According to PBEsol on rescaled r2SCAN geometries (VASP), Ir on Au's site at the coherent twin boundary on (111) in Au (Fm-3m) (relative to its site in the bulk) (remark: not checked against measurements) has a site energy (0.0 Å from the fault's middle, in hexagonal stacking) of 0.066 eV and a site energy (2.4 Å from the fault's middle, in cubic stacking) of 0.045 eV.

According to HSE06 on r2SCAN geometries (VASP), substitutional Zr on the C site at the (111) intrinsic stacking fault in C (Fd-3m) (q = 0, with respect to the same defect in the bulk) (remark: not checked against measurements; a lower structure may be missing) has a site energy (0.3 Å from the fault's middle, in hexagonal stacking) of -0.889 eV and a site energy (1.8 Å from the fault's middle, in hexagonal stacking) of 0.043 eV.

According to r2SCAN (VASP), Hg on Cd's site at the I2 stacking fault on (0001) in CdSe (P63mc) (charge 0, relative to its site in the bulk) (remark: not checked against measurements) has a site energy (0.4 Å from the fault's middle towards the cation face, in cubic stacking) of -0.009 eV, a site energy (3.1 Å from the fault's middle towards the anion face, in cubic stacking) of -0.003 eV, a site energy (4.0 Å from the fault's middle towards the cation face, in hexagonal stacking) of -0.007 eV and a site energy (11.1 Å from the fault's middle towards the cation face, in hexagonal stacking) of 0.000 eV.

At the RPBE on rescaled PBEsol geometries level, the solute Cu on the (111) surface of Co (Fm-3m) (unreconstructed, with the B step (close-packed, with a triangular microfacet), on the vicinal (332) surface with terraces 11.3 Å wide, one Cu per 7.3 Å of step, relative to Cu in place of a top-layer Co atom in the terrace's middle) (remark: not checked against measurements) shows a site energy (in place of a step-edge Co atom) of -0.25 eV, a site energy (in place of a top-layer Co atom at the step's foot) of 0.23 eV, a site energy (attached to the step as an adatom, with the extra Co atom at the bulk's energy) of -0.04 eV and a site energy (as an adatom on the terrace, with the extra Co atom at the bulk's energy) of 0.37 eV.

According to r2SCAN (VASP), N_P at the (111) CTB in BP (F-43m) (rotational twin, q = 0, referenced to the corresponding bulk site) (remark: not checked against measurements) has a site energy (1.0 Å from the fault's middle towards the cation face, in hexagonal stacking) of 0.100 eV, a site energy (1.6 Å from the fault's middle towards the anion face, in cubic stacking) of 0.018 eV, a site energy (3.6 Å from the fault's middle towards the cation face, in cubic stacking) of 0.024 eV, a site energy (4.3 Å from the fault's middle towards the anion face, in cubic stacking) of 0.002 eV and a site energy (6.9 Å from the fault's middle towards the anion face, in cubic stacking) of 0.000 eV.

According to PBEsol on rescaled r2SCAN geometries (VASP), N_Ge at the (111) CTB in Ge (Fd-3m) (charge state 0, carrier included as in heavily doped material, relative to the bulk site) (remark: not checked against measurements) has a site energy (1.2 Å from the fault's middle, in hexagonal stacking) of -0.031 eV and a site energy (2.1 Å from the fault's middle, in cubic stacking) of -0.055 eV.

According to RPBE on rescaled r2SCAN geometries (VASP), Zn on Ag's site at the coherent twin boundary on (111) in Ag (Fm-3m) (relative to its site in the bulk) (remark: not checked against measurements) has a site energy (0.0 Å from the fault's middle, in hexagonal stacking) of -0.009 eV and a site energy (2.4 Å from the fault's middle, in cubic stacking) of 0.000 eV.

At the HSE06 on r2SCAN geometries (VASP) level, Li interstitial at the (111) CTB in InP (F-43m) (rotation twin, charge state +1, relative to its most stable bulk site on the lower-energy side of the polar boundary) (remark: not checked against measurements; uncertain by about 0.005 eV from the potential step across the fault) shows a site energy (3.0 Å from the fault's middle towards the anion face, beside 4 P) of 0.007 eV and a site energy (3.9 Å from the fault's middle towards the cation face, beside 4 P) of -0.004 eV.